AsSSc (111) in No. 63 by r²SCAN => E<sub>surf</sub> 0.59 J m⁻²